Simulation summary

## Bi$_2$NiPd in P$\bar{3}$m1
PBEsol results
elastic stiffness coefficient c$_{13}$: 86.16 GPa
elastic stiffness coefficient c$_{33}$: 136.2 GPa
elastic stiffness coefficient c$_{44}$: 49.61 GPa

## Co$_2$Li in P6$_3$/mmc
PBEsol results
elastic stiffness coefficient c$_{13}$: 69.67 GPa
elastic stiffness coefficient c$_{33}$: 209.1 GPa
elastic stiffness coefficient c$_{44}$: 45.26 GPa
largest on-site spin moment: 1.632 μ_B
ν$_{VRH}$: 0.290

## Ga$_5$InP$_6$ in P3m1
PBE results
elastic stiffness coefficient c$_{13}$: 30.27 GPa
elastic stiffness coefficient c$_{33}$: 166.2 GPa
elastic stiffness coefficient c$_{44}$: 37.61 GPa

## I$_4$PbSn in R$\bar{3}$m
LDA results
elastic stiffness coefficient c$_{13}$: 11.08 GPa
elastic stiffness coefficient c$_{33}$: 23.38 GPa
elastic stiffness coefficient c$_{44}$: 7.61 GPa

## ordered AlP$_{0.2}$As$_{0.8}$ in R3m
PBE results
elastic stiffness coefficient c$_{13}$: 34.80 GPa
elastic stiffness coefficient c$_{33}$: 141.0 GPa
elastic stiffness coefficient c$_{44}$: 36.41 GPa
ν$_{VRH}$: 0.254
H$_V$ (empirical estimate): 6.221 GPa
longitudinal acoustic velocity (polycrystalline average): 6.098 km/s

## MoSeTe in R3m
LDA results
elastic stiffness coefficient c$_{13}$: 19.54 GPa
elastic stiffness coefficient c$_{33}$: 46.54 GPa
elastic stiffness coefficient c$_{44}$: 17.90 GPa
ν$_{VRH}$: 0.231

## ordered ZnS$_{0.25}$Se$_{0.25}$Te$_{0.5}$ in P3m1
PBEsol results
elastic stiffness coefficient c$_{13}$: 34.49 GPa
elastic stiffness coefficient c$_{33}$: 115.8 GPa
elastic stiffness coefficient c$_{44}$: 21.50 GPa
ν$_{VRH}$: 0.306
longitudinal acoustic velocity (polycrystalline average): 4.167 km/s
transverse acoustic velocity v$_T$ in polycrystalline form: 2.201 km/s

## ordered In$_{0.5}$Ga$_{0.5}$Se in R3m
PBE+D3(BJ) results
elastic stiffness coefficient c$_{13}$: 12.62 GPa
elastic stiffness coefficient c$_{33}$: 36.66 GPa
elastic stiffness coefficient c$_{44}$: 11.51 GPa
ν$_{VRH}$: 0.249

## CsTlClBr in P4mm
PBE results
elastic stiffness coefficient c$_{13}$: 4.31 GPa
elastic stiffness coefficient c$_{33}$: 17.25 GPa
elastic stiffness coefficient c$_{44}$: 2.08 GPa

## BaI$_2$Li$_4$Se$_2$ in P4/mmm
PBE results
elastic stiffness coefficient c$_{13}$: 11.48 GPa
elastic stiffness coefficient c$_{33}$: 29.71 GPa
elastic stiffness coefficient c$_{44}$: 5.34 GPa

## NTiW in P3m1
PBEsol results
elastic stiffness coefficient c$_{13}$: 190.7 GPa
elastic stiffness coefficient c$_{33}$: 469.4 GPa
elastic stiffness coefficient c$_{44}$: 128.1 GPa
ν$_{VRH}$: 0.277
longitudinal acoustic velocity (polycrystalline average): 6.394 km/s
transverse acoustic velocity v$_T$ in polycrystalline form: 3.552 km/s

## ordered In$_{0.5}$Ga$_{0.5}$S in R3m
LDA results
elastic stiffness coefficient c$_{13}$: 15.31 GPa
elastic stiffness coefficient c$_{33}$: 39.77 GPa
elastic stiffness coefficient c$_{44}$: 11.75 GPa
ν$_{VRH}$: 0.259

## AsGa$_2$InP$_2$ in P3m1
PBEsol results
elastic stiffness coefficient c$_{13}$: 37.53 GPa
elastic stiffness coefficient c$_{33}$: 147.6 GPa
elastic stiffness coefficient c$_{44}$: 36.60 GPa
ν$_{VRH}$: 0.261
H$_V$ (empirical estimate): 6.212 GPa

## ClCuGaP in R3m
PBE results
elastic stiffness coefficient c$_{13}$: 26.49 GPa
elastic stiffness coefficient c$_{33}$: 93.39 GPa
elastic stiffness coefficient c$_{44}$: 20.27 GPa
ν$_{VRH}$: 0.278
longitudinal acoustic velocity (polycrystalline average): 4.828 km/s
transverse acoustic velocity v$_T$ in polycrystalline form: 2.675 km/s

## WGeSi in I4mm
PBE results
elastic stiffness coefficient c$_{13}$: 93.90 GPa
elastic stiffness coefficient c$_{33}$: 418.5 GPa
elastic stiffness coefficient c$_{44}$: 164.8 GPa
ν$_{VRH}$: 0.186
longitudinal acoustic velocity (polycrystalline average): 6.105 km/s
transverse acoustic velocity v$_T$ in polycrystalline form: 3.792 km/s

## RuCoGaAl in P4mm
PBE results
elastic stiffness coefficient c$_{13}$: 140.1 GPa
elastic stiffness coefficient c$_{33}$: 301.1 GPa
elastic stiffness coefficient c$_{44}$: 114.7 GPa
ν$_{VRH}$: 0.276
longitudinal acoustic velocity (polycrystalline average): 6.213 km/s
transverse acoustic velocity v$_T$ in polycrystalline form: 3.456 km/s